DFT results

[r2SCAN+D3] BaY2ZnO5 in Pnma: enthalpy of formation = -3.21 eV atom⁻¹
[optB88-vdW] hafnium indium carbide MAX phase: enthalpy of formation = -0.73 eV atom⁻¹
[optB86b-vdW] beryllium hexaaluminate in P21/c, monoclinic: enthalpy of formation = -3.19 eV atom⁻¹ [observed: BeAl6O10 (phase not stated): formation enthalpy = -1344.9 kcal/mol (298 K)]
[DFT (LDA)] Sc5Sn3 in P63/mcm, hexagonal: enthalpy of formation = -0.77 eV atom⁻¹
[AM05] tetraberyllium boride in P4/nmm, tetragonal: enthalpy of formation = 0.01 eV atom⁻¹ [observed: formation enthalpy = -18.8 kcal/mol (298 K)]
[B3LYP] CrB-type scandium monosilicide: enthalpy of formation = -0.75 eV atom⁻¹
[vdW-DF2] Rh2VSn in I4/mmm, tetragonal: enthalpy of formation = -0.25 eV atom⁻¹
[revPBE] In2BP3O12 in P63/m: enthalpy of formation = -1.95 eV atom⁻¹